{"compound": "rhombohedral HgCdS2", "space_group": "R3m, rhombohedral", "method": "HISS", "volume [Å³/atom]": 25.2}
{"compound": "monoclinic GaIn3TeSe3", "space_group": "Pm, monoclinic", "method": "DFT-r2SCAN", "average distance d_avg from Se to the 3 nearest atoms [Å]": 2.626}
{"compound": "TlGeI3", "space_group": "R-3", "method": "PET-OMat-S (machine-learned potential)", "remark": "without LO-TO splitting", "highest phonon wavenumber at q = 0 (without LO–TO splitting) [1/cm]": 147}
{"compound": "Ba2AgSb", "space_group": "R3m", "method": "DFT (LDA)", "θ_D from the mean sound velocity [K]": 135.7}